Calculated properties

Calculations on orthorhombic Ga2ScN3 in Imm2 with SCAN0 yield a calculated band gap of 4.55 eV.
With GGA-PBEsol, we obtain for orthorhombic Ca2SrTe3 in Immm a calculated band gap of 1.42 eV.
With MGGAC, we obtain for triclinic ZnC4H4SeS3 in P1 a calculated band gap of 2.76 eV.
Calculations on tetragonal Pt2ScMgSr in I-4m2 with GGA-PBEsol yield a calculated band gap of 0.00 eV.